DFT results

diamond cubic Si in Fd-3m, Sb on Si's site next to Te on Si's site, charge 0, spin 1/2, about C3v symmetry, nucleus: Si with 4 Si at 2.34 to 2.36 Å, 5.75 Å from the atom with the most spin, mean of 3 alike by hybrid DFT (HSE06) (remark: the cell is far too small for this state; the isotropic part lacks core polarization) -> smallest-magnitude principal value of the ²⁹Si hyperfine tensor -21.2 MHz, intermediate-magnitude principal value of the ²⁹Si hyperfine tensor -21.4 MHz, ²⁹Si principal hyperfine coupling constant of largest magnitude -22.3 MHz
amorphous In-Zn-O with In:Zn = 2:1, O atom (bonded to 1 In and 2 Zn; 3.65 Å from the defect) at an O vacancy (charge 0; the missing O was bonded to 3 In and 1 Zn; nearest metals Zn at 1.8 Å, In at 1.8 Å, In at 2.5 Å, In at 2.7 Å and Zn at 3.8 Å) by LAK on r2SCAN geometries (remark: such values missed their lab check; a learned potential made the glass) -> C_Q(¹⁷O) 3.28 MHz